{"formula": "bare anatase TiO2(101) slab", "case": "ordered monolayer of the sulfonic acid C4H10O3S (R-SO3H → RSO3* + H*, R = butyl, H* on a surface anion)", "xc": "optB88-vdW on rev-vdW-DF2 geometries", "remark": "not checked against measurements; a small difference, which magnifies errors", "reaction energy ΔEr per molecule inserted into the monolayer (from 2.58 to 3.45 molecules/nm², negative if downhill) [eV]": -2.2, "reaction energy ΔEr per molecule inserted into the monolayer (from 3.45 to 5.17 molecules/nm², negative if downhill) [eV]": -1.3}
{"formula": "bare Cu(111) surface", "case": "inhibitor layer of pentanenitrile (bound by BuCN → C5H8N* + ½ H2), in-plane cell area 1.48 nm²", "xc": "rev-vdW-DF2//r²SCAN+rVV10", "remark": "r2SCAN+rVV10 missed its lab check on layers' densities and losses; this layer may not form", "reaction energy per molecule for raising the grafting density from 0 to 0.7 nm⁻² [eV]": 0.28, "reaction energy per molecule for raising the grafting density from 0.7 to 1.3 nm⁻² [eV]": 0.18, "reaction energy per molecule for raising the grafting density from 1.3 to 2 nm⁻² [eV]": -0.06, "reaction energy per molecule for raising the grafting density from 2 to 2.7 nm⁻² [eV]": 0.12, "reaction energy per molecule for raising the grafting density from 2.7 to 3.4 nm⁻² [eV]": -0.01, "reaction energy per molecule for raising the grafting density from 3.4 to 4 nm⁻² [eV]": 0.57}
{"formula": "HfO2(001) (monoclinic, clean surface)", "case": "ordered monolayer of the thiol C12H26S (R-SH → RS* + H*, R = dodecyl, H* on a surface anion)", "xc": "r²SCAN+rVV10 on rev-vdW-DF2 geometries", "remark": "not checked against measurements; a small difference, which magnifies errors; at one density or more, includes a rearrangement of the surface", "reaction energy ΔEr per molecule inserted into the monolayer (from 2.53 to 3.79 molecules/nm², negative if downhill) [eV]": -2.8}
{"formula": "adsorbate-free TiN(100)", "case": "ordered monolayer of the phosphonic acid C10H6F17O3P (R-PO(OH)2 → RPO3H* + ½ H2, R = 1H,1H,2H,2H-perfluorodecyl)", "xc": "BEEF-vdW on rev-vdW-DF2 geometries", "remark": "not checked against measurements; a small difference, which magnifies errors", "reaction energy ΔEr per molecule inserted into the monolayer (from 2.80 to 3.20 molecules/nm², negative if downhill) [eV]": -4.6, "reaction energy ΔEr per molecule inserted into the monolayer (from 3.20 to 3.74 molecules/nm², negative if downhill) [eV]": -2.5}
{"formula": "bare α-Al2O3(0001)", "case": "ordered monolayer of the carboxylic acid C19H38O2 (R-COOH → RCOO* + H*, R = octadecyl, H* on a surface anion)", "xc": "r²SCAN+rVV10 on rev-vdW-DF2 geometries", "remark": "not checked against measurements; a small difference, which magnifies errors", "reaction energy ΔEr per molecule inserted into the monolayer (from 3.41 to 5.11 molecules/nm², negative if downhill) [eV]": -3.1}
{"formula": "methylated amorphous SiO2 (a model of SiOCH), with 2.8 Si-CH3 and 1.4 OH per nm²", "case": "inhibitor layer of aniline (bound by aniline → C6H6N* + H*, opening a bond of the surface), 1.45 nm² cell", "xc": "HSE06-D3(BJ)//r²SCAN+rVV10", "remark": "r2SCAN+rVV10 missed its lab check on layers' densities and losses; one patch of a glass that a learned potential made; sensitive to the site; the slab may have a lower form; this layer may not form", "reaction energy per molecule for raising the grafting density from 0 to 0.7 nm⁻² [eV]": -1.04, "reaction energy per molecule for raising the grafting density from 0.7 to 1.4 nm⁻² [eV]": -0.77, "reaction energy per molecule for raising the grafting density from 1.4 to 2.1 nm⁻² [eV]": -0.53, "reaction energy per molecule for raising the grafting density from 2.1 to 2.8 nm⁻² [eV]": -0.19, "reaction energy per molecule for raising the grafting density from 2.8 to 3.4 nm⁻² [eV]": -0.36, "reaction energy per molecule for raising the grafting density from 3.4 to 4.1 nm⁻² [eV]": -0.24}
{"formula": "pristine W(110)", "case": "ordered monolayer of the thiol C11H24OS (R-SH → RS* + ½ H2, R = 11-hydroxyundecyl)", "xc": "r²SCAN+rVV10 on rev-vdW-DF2 geometries", "remark": "not checked against measurements; a small difference, which magnifies errors", "reaction energy ΔEr per molecule inserted into the monolayer (from 3.54 to 4.04 molecules/nm², negative if downhill) [eV]": -3.4, "reaction energy ΔEr per molecule inserted into the monolayer (from 4.04 to 4.72 molecules/nm², negative if downhill) [eV]": -3.3}
{"formula": "bare Mo(110) surface", "case": "inhibitor layer of trimethoxy(phenyl)silane (bound by SiPh(OMe)3 → SiC9H13O3* + ½ H2), in-plane cell area 1.54 nm²", "xc": "RPBE//r²SCAN+rVV10", "remark": "r2SCAN+rVV10 missed its lab check on layers' densities and losses", "reaction energy per molecule for raising the grafting density from 0 to 0.7 nm⁻² [eV]": -1.01, "reaction energy per molecule for raising the grafting density from 0.7 to 1.3 nm⁻² [eV]": -0.15, "reaction energy per molecule for raising the grafting density from 1.3 to 2 nm⁻² [eV]": 1.48}